First-principles data

(111)-oriented Ti₇WCo₁₆Si₈ surface (Fm-3m, No. 225) / DFT-r2SCAN / surface formation energy 2.70 J m⁻²
(102)-oriented CdGa₆GeAs₈ surface (P-42m, No. 111) / DFT-r2SCAN / surface formation energy 0.67 J m⁻²